HSE06 predicts that CaAu2AgAl2 (10-10) (P-3m1) (7.7 Å thick layer) has an electronic density of states near the Fermi level (within about 0.2 eV) of 0.291 states/eV per atom.
HISS gives a slab cut parallel to the (10-10) plane of Zr6AlAs2 (about 13 Å thick, orientation given in the ordered crystal's axes, with hafnium in place of the outermost zirconium) an electronic density of states near the Fermi level (within about 0.2 eV) of 0.533 states/eV per atom.
PBEsol gives CaPdCuGa (R3m) a heat of formation of -0.48 eV atom⁻¹.
PET-MAD-S 1.6 (machine-learned potential) gives Li substituting for Ge (site 1 of 2) in GeS2 (Fdd2) (1 in 12) a ΔE_sub of 0.62 eV.
PET-OMat-S (machine-learned potential) gives FePt2 (10-10) (P-62m) (12.7 Å thick layer) a surface energy per unit area of 1.75 J/m2.
HSE06 predicts that the point defect V_Sb^{×} (next to 1 Ga and 3 In) in ordered In0.6Ga0.4Sb (Cm) (30-atom supercell) has a theoretical widest band gap in the vicinity of the Fermi level of 0.274 eV and a theoretical occupied-unoccupied gap of 0.000 eV.
sX-LDA predicts that ordered Zn0.5Cd0.25Hg0.25As2 (C222) (remark: doubtful: it includes the strain energy of another functional's geometry) has a ZnCdAs4–ZnHgAs4 mixing energy (F222 endmembers as reference) of -0.077 meV atom⁻¹.
HISS predicts that ordered In0.6Ga0.4As0.8Sb0.2 (11-20) (R3m) (8.5 Å thick layer) has an electron affinity (EA) of 3.70 eV.
HSE06 gives Rh2Al2Si (P-3m1) a volume per atom of 14.6 Å3/atom.
SOGGA gives Ti3MoN4 (C2/m) a volume per atom of 9.4 Å3/atom.
MS-PBEl predicts that the point defect Se_S in Rh3Bi2S2 (I213) (substitution level 1/8) has an electronic density of states near the Fermi level (within about 0.4 eV) of 0.485 states/eV per atom.
r2SCAN gives the point defect Ir_Al in Ti2AlC MAX phase (P63/mmc) (25% Ir doping) an electronic density of states near the Fermi level (within about 0.4 eV) of 0.446 states/eV per atom.
r2SCAN gives the point defect V_W^{×} (site 2 of 2) in Mn3WO6 (R-3) (40-atom supercell) (remark: not the ground state) a net spin magnetic moment per cell of 54 μ_B and a largest local magnetic moment (spin contribution) of 4.170 μ_B.
HSE06 predicts that the point defect Zr_Nb^{×} in Zr4NbN4 (I4/m) (36-atom supercell) has an electronic density of states near the Fermi level (within about 0.4 eV) of 0.275 states/eV per atom.
r2SCAN gives Pb3SSe2 (11-20) (P-3m1) (4.3 Å thick layer) a surface energy per unit area of 0.23 J/m2.
r2SCAN predicts that KMnSbI6 (11-20) (P312) (15.1 Å thick layer) has an IP of 6.15 eV.